Cs3RbOI2 [Immm], +2% biaxial strain in the (001) plane by HSE => longest Rb bond length in the first coordination shell 2.925 Å, out-of-plane strain normal to (001) -1.089 %